{"formula": "(101)-oriented alpha-cristobalite SiO2 with 4.9 Q3 Si-OH surface sites per nm²", "case": "band of the O-H stretch of weakly hydrogen-bonded OH bonded to Si (the higher in wavenumber of 2 such; 3 modes per cell) at the reacting site before the step O-H* + HfCp2Cl2 → O-Hf(C5H5)2Cl* + HCl, in-plane cell area of 1.6 nm²", "xc": "rev-vdW-DF2", "remark": "such values missed their lab check in r2SCAN+rVV10", "intensity-weighted mean harmonic frequency [cm-1]": 3622}
{"formula": "bare (0001)-oriented titanium surface", "case": "ordered monolayer of the thiol C10H5F17S (R-SH → RS* + ½ H2, R = 1H,1H,2H,2H-perfluorodecyl)", "xc": "optB88-vdW on rev-vdW-DF2 geometries", "remark": "not checked against measurements; r2SCAN+rVV10's magnetism here may be an artefact; a small difference, which magnifies errors; at one density or more, without spin, though the layer may be magnetic", "ΔE_rxn per additional molecule for a coverage change from 2.25 to 2.69 nm⁻² (exothermic if negative) [eV]": -4.1, "ΔE_rxn per additional molecule for a coverage change from 2.69 to 3.37 nm⁻² (exothermic if negative) [eV]": -2.9}
{"formula": "clean (110) surface of GaSb", "case": "etch step *Ga + *SbH2 + HF(g) → *Ga-F + SbH3(g) (HF turning SbH2 into SbH3; once the site has reacted with 2 HF), surface area of 1.58 nm² per cell", "xc": "r2SCAN+rVV10", "remark": "the reference surface relaxed to a lower form", "bond distance of the new Ga–F bond in the final state [Å]": 1.76}
{"formula": "unpassivated 4H-SiC(11-20)", "case": "etch step CH2F2(g) → CH2 (on 1 Si) + 2 F (each on 1 Si) (CH2F2 breaking its C-F bond), surface area of 1.07 nm² per cell", "xc": "RPBE//r2SCAN+rVV10", "remark": "not checked against measurements; a lower path may exist; a spin crossing wasn't calculated; its electronic state is in doubt", "intrinsic activation energy (relative to the adsorbed reactant) [eV]": 0.43, "ΔETS (relative to the separated reactants) [eV]": 0.47, "reverse barrier [eV]": 2.77, "overall barrier (largest rise from any state to a later one) [eV]": 0.47}
{"formula": "amorphous In-Ga-Zn oxide (In:Ga:Zn = 10:1:1)", "case": "Ga atom (neighbours O at 1.82, 1.85 and 1.91 Å; H at 1.63 Å; nearest metal In at 3.09 Å; 1.63 Å from the defect) at an O vacancy holding one H (charge +1; as H on metal; the missing O was bonded to 2 In and 1 Ga; nearest metals Ga at 2.0 Å, In at 2.3 Å, In at 2.7 Å, Zn at 3.7 Å and Ga at 3.8 Å)", "xc": "DFT-r2SCAN", "remark": "such values missed their lab check; a learned potential made the glass", "C_Q (e²qQ/h) of ⁷¹Ga [MHz]": 18.9, "EFG asymmetry parameter η": 0.23}
{"formula": "reactant complex of the gas-phase reaction RuCp2 + Si(NH2)(OSiH3)3 → Ru(NH2)Cp + Si(OSiH3)3(cyclo[CHCHCHCHCH])", "case": "singlet; second reactant: a molecular model of an amino group on oxide; surface modeled: silicon oxynitride", "xc": "r2SCAN-D4//ωB97X-D3(BJ)", "remark": "not checked against measurements", "enthalpy at 298 K with respect to the infinitely separated reactants [kJ mol⁻¹]": -30.8}
{"formula": "PH* on Al-terminated Ni2Al3(10-11)", "xc": "rev-vdW-DF2", "remark": "this method missed its lab check", "ΔEf [PH3(g)/H2(g) reference] [eV]": -1.43}
{"formula": "Nb4N3", "sg": "I4/mmm", "case": "Ti diffusion via vacancies, replacing niobium, with a niobium-site vacancy as its partner", "xc": "RPBE on r2SCAN geometries", "remark": "the same calculation in r2SCAN missed its lab check", "Q at fixed vacancy concentration [eV]": 3.24}
{"formula": "Mo(CO)6 on rutile SnO2(110) with a fluorinated surface of 4.7 terminal and 4.7 bridging F per nm²", "case": "undissociated, 0.78 molecules/nm²", "xc": "r2SCAN+rVV10", "remark": "not checked against measurements; the gap nearly closes, so it's sensitive to the cell and method; depends on the slab's thickness", "binding energy to the surface (negative if bound) [eV]": -0.76}
{"formula": "TiN(111), with a full layer of NH in the places of the next N", "case": "O atom (bonded to H and C; accepting an H bond from N, donating an H bond to O) of intact adsorbed hexafluoroacetylacetone (enol), coverage 1.08 per nm²", "xc": "r2SCAN ΔSCF on r2SCAN+rVV10 geometries", "remark": "its lab check passed, but had no case like this; an idealized termination; a bond of the surface opens", "O 1s binding energy (referenced to the Fermi level, calibrated to one measured line) [eV]": 533.57}
{"formula": "O vacancy decorated with NH near the interface of amorphous Al2O3 on amorphous InGaZnO4", "case": "z = 1.5 Å into amorphous InGaZnO4, with z = 0 at interface 1", "xc": "TASK", "remark": "one site in one model; a metastable level in HSE06; the glass itself may hold the carrier; the passivant doesn't stay bonded at the defect; includes a wider rearrangement of the stack; an unsure charge correction; the same calculation in HSE06 missed its lab check", "(+4/+3) charge transition level above the a-InGaZnO4 VBM [eV]": 0.69}
{"formula": "TiSi (titanium monosilicide)", "sg": "Pnma", "case": "Ru impurity, rich limits from the elemental reference phases or the onset of spontaneous vacancy formation, neglecting secondary compound phases", "xc": "RPBE on r2SCAN geometries", "remark": "not checked against measurements", "equilibrium interstitial diffusion activation energy Q in the Ti-rich limit, measured from its lowest-energy site [eV]": 4.40, "equilibrium interstitial diffusion activation energy Q in the Si-rich limit, measured from its lowest-energy site [eV]": 4.43}